Calculated properties

Cs6InAs3 [P21/m], (010) surface, 6.5 Å film by HSE06@PBE → ionization potential 2.12 eV